First-principles data

r2SCAN meta-GGA run on La₅P₄S in C2/m, B_P defect (site 1 of 2), 1 in 12 finished: density of states within about 0.4 eV of the Fermi level = 0.308 states/eV per atom
HSE06 hybrid DFT run on PtCuAl₂ in Fm3̄m, V_Pt× defect, 32-atom cell finished: density of states within about 0.4 eV of the Fermi level = 0.188 states/eV per atom
optB88-vdW run on NbW3Se6Te2 in Pm, Ta substituting for W (site 1 of 3), 1 in 6 finished: density of states within about 0.4 eV of the Fermi level = 0.458 states/eV per atom
DFT (PBEsol) run on FeIr₅ in Cmmm finished: density of states within about 0.4 eV of the Fermi level = 1.088 states/eV per atom, largest spin moment on one atom = 2.105 μB
GAM run on GaBAsSb in Pmm2, Ga_Sb× defect, 32-atom cell finished: density of states within about 0.4 eV of the Fermi level = 0.092 states/eV per atom
DFT (PBEsol) run on SrNi4SbAs2 in P4/mmm finished: density of states within about 0.4 eV of the Fermi level = 0.779 states/eV per atom
r2SCAN+rVV10 run on L12 TiCo₃, Hf_Ti defect, 1 in 8 (remark: doubtful) finished: density of states within about 0.4 eV of the Fermi level = 0.747 states/eV per atom, spin polarisation near the Fermi level = -87.68 %, net spin moment of the cell = 23.1 μB, largest spin moment on one atom = 1.361 μB
DFT (PBEsol) run on ordered Ba₀.₅Ca₀.₅RuO₃ in Pmn2₁ (remark: doubtful: a missing or small moment may come from starting with too little spin, or none) finished: density of states within about 0.4 eV of the Fermi level = 0.812 states/eV per atom, energy of mixing from CaRuO3 and BaRuO3 in the Pnma structure = 46.56 meV/atom
r2SCAN+SOC run on Ca₂Zn₃Ga₄Al in P4̄m2, Zn_Ga× defect (site 2 of 3), 40-atom cell finished: density of states within about 0.4 eV of the Fermi level = 0.269 states/eV per atom
r2SCAN meta-GGA run on Ti₄NbAl₁₁ in P4mm, Zr_Nb defect, 1 in 4 finished: density of states within about 0.4 eV of the Fermi level = 0.403 states/eV per atom
DFT (PBEsol) run on Ta5WTiC7 in R3m, Nb substituting for Ta (site 5 of 5), 20% Nb finished: density of states within about 0.4 eV of the Fermi level = 0.332 states/eV per atom
optPBE-vdW run on YAgAl in P31m, Ni substituting for Ag (next to 6 Al and 3 Y), 1 in 9 finished: density of states within about 0.4 eV of the Fermi level = 0.627 states/eV per atom
r2SCAN+SOC run on Zr₄NbAu₃ in P4/mmm finished: density of states within about 0.4 eV of the Fermi level = 1.041 states/eV per atom
DFT (PBEsol) run on ZrAlMoN₃ in I4mm, S_N defect (next to 4 Al, 1 Mo and 1 Zr), 16.7% S finished: density of states within about 0.4 eV of the Fermi level = 0.371 states/eV per atom
r2SCAN+rVV10 run on hexagonal ZrP in P6₃/mmc, Sb_P defect (site 1 of 2), 1 in 16 finished: density of states within about 0.4 eV of the Fermi level = 0.329 states/eV per atom
DFT (PBEsol) run on LiWF₆ in Fm3̄m, Mg_Li defect, 1 in 4 (remark: doubtful: the average over energy may be far from the value at the Fermi level itself, and can even change the other way) finished: density of states within about 0.4 eV of the Fermi level = 0.969 states/eV per atom
HISS run on YAu₅ in F4̄3m, V_Au× defect (6-fold site), 24-atom cell finished: density of states within about 0.4 eV of the Fermi level = 0.379 states/eV per atom
DFT-LDA run on Zr₃NbTe₈ in R3̄m finished: density of states within about 0.4 eV of the Fermi level = 0.477 states/eV per atom
r2SCAN meta-GGA run on MnFe₂Al in Fm3̄m, substitutional vanadium impurity at the manganese site, 1 in 8 (remark: not the ground state; doubtful) finished: density of states within about 0.4 eV of the Fermi level = 0.949 states/eV per atom, spin polarisation near the Fermi level = -47.16 %, net spin moment of the cell = 56.27 μB, largest spin moment on one atom = 2.795 μB
DFT (PBEsol) run on hcp Rh in P63/mmc finished: density of states within about 0.4 eV of the Fermi level = 1.654 states/eV per atom
HSE12 run on Ti₂Ni in Fd3̄m finished: density of states within about 0.4 eV of the Fermi level = 0.227 states/eV per atom
rVV10 run on TcBr₃ in Pmmn, V_Tc× defect, 32-atom cell finished: density of states within about 0.4 eV of the Fermi level = 1.028 states/eV per atom
DFT-LDA run on Zn₁₃Al₂ in R3̄m, V_Zn× defect (6-fold site), 30-atom cell finished: density of states within about 0.4 eV of the Fermi level = 0.346 states/eV per atom
HSE06 hybrid DFT run on Co₄InSe₈ in F4̄3m, Bi_In defect, 1 in 4 finished: density of states within about 0.4 eV of the Fermi level = 0.271 states/eV per atom
r2SCAN+SOC run on Zr₆RhSb₂ in P31m, Hᵢ× defect, 27-atom cell finished: density of states within about 0.4 eV of the Fermi level = 0.695 states/eV per atom
DFT (PBEsol) run on La₄SbAs₂Te in P2/m, Se_Te defect, 1 in 4 finished: density of states within about 0.4 eV of the Fermi level = 0.313 states/eV per atom
r2SCAN meta-GGA run on La₂Rh₄AuAs₃ in P4̄m2, V_Rh× defect (site 3 of 3), 30-atom cell finished: density of states within about 0.4 eV of the Fermi level = 0.582 states/eV per atom
DFT (PBEsol) run on Mn3TeO8 in P2, neutral Li interstitial, 24-atom cell finished: density of states within about 0.4 eV of the Fermi level = 0.419 states/eV per atom, spin polarisation near the Fermi level = -17.27 %, net spin moment of the cell = 18.83 μB, largest spin moment on one atom = 2.782 μB
MS-PBEl run on NaCl-type UAs finished: density of states within about 0.4 eV of the Fermi level = 2.607 states/eV per atom, spin polarisation near the Fermi level = 77.62 %, largest spin moment on one atom = 2.273 μB; vs measured: ordered moment = 1.89 μB (for U)
r2SCAN-L run on D022 TaAl₃ in I4/mmm finished: density of states within about 0.4 eV of the Fermi level = 0.180 states/eV per atom
LAK run on Ca2ZnNAs in P4/mmm, P substituting for As, 25% P finished: density of states within about 0.4 eV of the Fermi level = 0.072 states/eV per atom
HSE06 hybrid DFT run on Sc5Si2Bi in Fmmm finished: density of states within about 0.4 eV of the Fermi level = 0.860 states/eV per atom